Q: What does r2SCAN+rVV10 give for Cs₂Cu₂TiSnO₆ in P2₁/m?
A: The formation energy per atom is -1.85 eV atom⁻¹.

Q: What does r²SCAN give for BaPbAl₄O₈ in Pmn2₁?
A: The formation energy per atom is -3.01 eV atom⁻¹.

Task: estimate the r²SCAN result for SrSc39O5N35 in P4/m.
Answer: formation energy per atom -2.32 eV atom⁻¹

Q: What does r²SCAN give for CdZn₂O₃ in Cc?
A: The formation energy per atom is -1.46 eV atom⁻¹.

Task: estimate the r²SCAN result for RbHf₃TiN₅ in R3̄m.
Answer: formation energy per atom -1.66 eV atom⁻¹

Task: estimate the r2SCAN+U+rVV10 result for VSbO₅ in C2/c.
Answer: formation energy per atom -1.91 eV atom⁻¹

Task: estimate the r²SCAN result for Sr4MgTe5 in I4.
Answer: formation energy per atom -1.79 eV atom⁻¹

Q: What does r2SCAN+U give for Fe2O3 in C2/m?
A: The formation energy per atom is -1.66 eV atom⁻¹.
In the lab, Fe2O3 (R-3c) shows a formation enthalpy of -824.2 kJ/mol, or -1.708 eV/atom.

Task: estimate the r2SCAN+rVV10 result for NaCa₄B₃N₆ in Im3̄m.
Answer: formation energy per atom -1.32 eV atom⁻¹

Task: estimate the r²SCAN result for CaSm₂Ga₂O₇ in Cc.
Answer: formation energy per atom -2.98 eV atom⁻¹

Q: What does r2SCAN+rVV10 give for Cu7Sn6Bi3 in R-3m?
A: The formation energy per atom is 0.04 eV atom⁻¹.

Task: estimate the rev-vdW-DF2 result for Cs2La2S3 in P-3m1.
Answer: formation energy per atom -1.76 eV atom⁻¹